Simulation summary

| crystal | space group | method | bulk modulus B [GPa] | experimental value |
|---|---|---|---|---|
| TlBH4 | F-43m, cubic | r2SCAN+rVV10 | 20 | - |
| PtScO2 | R-3m, rhombohedral | DFT-r2SCAN | 176 | - |
| Rb3LiZn2Mo4O16 | I-42d, tetragonal | DFT-r2SCAN | 29 | - |
| Nb2WRe5N12 | Amm2, orthorhombic | DFT-PBEsol | 248 | - |
| Cs2Y2Ti3O10 | P-1, triclinic | r2SCAN+U+rVV10 | 72 | - |
| Cs2TiS3 | Cmcm | r2SCAN+rVV10 | 29 | - |
| BaLa3SbTe3 | P4/mmm, tetragonal | r2SCAN+rVV10 | 50 | - |
| CuSb | P63/mmc | DFT-r2SCAN | 91 | - |
| Y2Si2O7 | Fd-3m | DFT-r2SCAN | 244 | Y2Si2O7 (γ, P21/c): bulk modulus = 112 GPa (ceramic) |
| NbF4 | I4/mmm, tetragonal | r2SCAN+rVV10 | 59 | - |
| Nb5WBi2 | P4mm | DFT-r2SCAN | 66 | - |
| CuMn7Si16O40 | P1, triclinic | r2SCAN+U | 141 | - |